* m-HfO2, complex formed by a hafnium vacancy and an interstitial hydrogen atom, spin-polarized, total moment 0 μB at charge state -1 and 1 μB at charge state -2, not the lowest-energy structure but a metastable one at charge state -2: HISS (remark: a lower electronic state was found; one charge is never the lowest (negative U); one vibration describes it poorly; the host also self-traps holes; such barriers missed their lab check, and real ones can be far lower) classical h⁺ capture barrier (CCD curve crossing, q_initial = -2) 0.66 eV